Computed values

compound & space group & theory & calculated band gap [eV] \\
\hline
rhombohedral strontium nickel tantalum oxide Sr$_2$NiTaO$_6$ & R$\bar{3}$ & r2SCAN & 0.6 \\